[DFT-PBEsol] LiFe6Ge4 (R-3m), (0001) surface, 12.7 Å film (remark: not the ground state): average nearest-neighbor distance ⟨d_NN⟩ = 2.429 angstrom, distance between the top and bottom atomic planes of the slab = 11.51 angstrom, closest atom–atom distance = 2.412 angstrom
[DFT-PBE] FeVO4 (Cmcm), Mo substituting for V, 1 in 6 (remark: not the ground state): cell parameter a = 5.704 angstrom, length of lattice vector b = 8.450 angstrom, unit-cell parameter c = 6.241 angstrom, average nearest-neighbor distance at the 4-coordinate dopant site = 1.783 angstrom, volume change per atom = 1.549 %
[DFT (LDA)] tetragonal CaPd2Si2 (#139): near-Fermi-level density of states (DOS, window half-width ≈ 0.2 eV) = 0.510 states/eV per atom
[DFT-PBEsol] monoclinic BaGa2As2 (#14), (0 1 0) surface, t_film = 9.9 Å: VBM depth below vacuum = 3.42 eV